With TM, we obtain for Mn on the vanadium site (site 1 of 2) in V4Mo3 (R-3m) (1 out of 16) (remark: doubtful: it includes the strain energy of another functional's geometry) a substitutional energy of -0.12 eV.
With vdW-DF2, we obtain for Ag2Cu5 (R-3m) (remark: doubtful: it includes the strain energy of another functional's geometry) a ΔH_f of 0.18 eV per atom.
Calculations on Sc on the Y site (8-fold site) in Y3SbO7 (Cmcm) (1 out of 12) with MS-PBEl (remark: doubtful: it includes the strain energy of another functional's geometry) yield a substitutional energy of 1.07 eV.
Calculations on S substituting for C (site 6 of 7) in 21R-SiC (R3m) (4.76% S) with PBE0 yield a total spin magnetic moment of the cell of 0.000 μB and a maximum spin magnetic moment on a single atom of 0.000 μB.
With r²SCAN, we obtain for a (1 0 0)-oriented TlSe-type InGaSe2 surface (film thickness 4.1 Å) an electron affinity of 5.32 eV.
With r²SCAN, we obtain for a neutral Sb antisite on the P site in Al4PAsSb2 (R3m) (pure-element reservoirs, 32-atom supercell) a defect formation energy of 0.76 eV.
With r²SCAN, we obtain for a (1 0 0)-oriented Ni3Fe surface (P4/nmm) (film thickness 7.3 Å) an E_surf of 2.52 J/m².
Calculations on Ga on the Ge site in stannite-type Cu2ZnGeSe4 (1 out of 4) with DFT-LDA (remark: doubtful: it includes the strain energy of another functional's geometry) yield a substitutional energy of -0.87 eV.
With GGA-PBEsol, we obtain for a (0 1 0)-oriented Sc3Ta2NbC6 surface (C2/m) (film thickness 14.3 Å) a work function φ of 3.85 eV.
Calculations on a (1 1 0)-oriented Cd2SnO4 surface (Pbam) (film thickness 9.7 Å) with r2SCAN+rVV10 yield a valence band maximum below the vacuum level of 5.14 eV.
Calculations on BaRh2Zn (R3m) with r²SCAN yield a density of states N(E) averaged over approximately E_F ± 0.2 eV of 0.946 states/eV per atom and a ⟨v_F⟩ of 2.039 10⁵ m/s.
With HSE, we obtain for Ag on the Pt site in PtNiAl2 (I-4m2) (1 out of 9) a density of states N(E) averaged over approximately E_F ± 0.4 eV of 0.169 states/eV per atom.
Calculations on Bi on the Nb site in NbAu2 (P6/mmm) (1 out of 9) with HSE (remark: doubtful) yield a substitutional energy of 1.95 eV.
Calculations on Cu substituting for Mg in K2Mg2AsBi (P4mm) (1 in 8) with LDA+U (remark: doubtful) yield a total spin magnetic moment of the cell of 0.002 μB and a maximum spin magnetic moment on a single atom of 0.000 μB.
Calculations on the (001) surface of BaSiF6 (Fm-3m) (12.8 Å film) with GGA-PBEsol yield an electron affinity of 1.72 eV.
With OFR2, we obtain for Lu2ZrTiO7 (Imma) a calculated VBM–CBM gap of 2.55 eV.
With HSE, we obtain for a (1 1 0)-oriented CaRhN surface (P4/mmm) (film thickness 5.0 Å) a work function φ of 3.46 eV.
With EAM (force field), we obtain for the (100) surface of Ti3Ta (Imm2) (4.2 Å film) an E_surf of 1.71 J/m².
Calculations on Sc2AlNbO7 (Cm) with GGA-PBEsol yield a cell volume per atom of 13.0 Å^3/atom.
With optB86b-vdW, we obtain for Y6Zn5Sn (C2/m) a density of states N(E) averaged over approximately E_F ± 0.4 eV of 0.776 states/eV per atom.
With r2SCAN+D3(BJ), we obtain for Br on the S site (site 2 of 4) in Nb2MoVS8 (P-6m2) (1 out of 24) a substitutional energy of 0.98 eV.
With GGA-PBEsol, we obtain for a neutral vacant Ag site (site 2 of 5) in Ag12Ga3Sn (P4/mmm) (calculated in a cell of 32 atoms) (remark: doubtful) a density of states N(E) averaged over approximately E_F ± 0.4 eV of 0.359 states/eV per atom.
With r²SCAN, we obtain for a (1 1 0)-oriented Ag4SnSb surface (P4/mmm) (film thickness 5.2 Å) an E_surf of 0.44 J/m².
Calculations on Y4PtIn3 (P4/mmm) with HSE (remark: doubtful: it includes the strain energy of another functional's geometry) yield a ΔH_f of -0.79 eV per atom.